Simulation summary

[r²SCAN+rVV10] Si0.5Ge0.5(100), with OH on each dimer's Si and H on its Ge, on alternate sides of the row, surface Ge atom (bonded to H and 2 Ge, and to C of the adsorbate; 1.4 Å below the adsorbate-free surface's top heavy atom) beside reacted acetylacetone (enol) (inserted into a surface Ge-Si bond), coverage 0.82 per nm² (remark: one random arrangement of the alloy; other products may be lower): bonded Ge–H distance = 1.54 angstrom, smallest bonded Ge–Ge distance = 2.43 angstrom, max. Ge-Ge bond distance = 2.45 angstrom, bond length between surface Ge and adsorbate C = 2.04 angstrom
[r²SCAN+rVV10] bare W(110), Ge atom (in GeH; bonded to H, and to 4 W of the surface) of reacted GeH4 (split into GeH (on W) and 3 × H (on W)), coverage 0.88 per nm² (remark: other products may be lower): bonded Ge–H distance = 1.53 angstrom, min. Ge-W bond length (to surface) = 2.51 angstrom, length of the longest bond from germanium to surface tungsten = 2.95 angstrom, height relative to the topmost heavy atom of the surface before adsorption = 1.9 angstrom